(32-54) boundary between twin-related grains of WC-type TaN by r2SCAN + Landauer transport (remark: this method missed its lab check on pure metals' clean boundaries; sensitive to the cell, as the crystal has few channels) -> ASR (area-specific resistance) 35.8 fΩ m², mean probability of electron backscattering at the interface 52.6 %, Landauer conductance per unit area 0.01470 ×10¹⁵ S/m²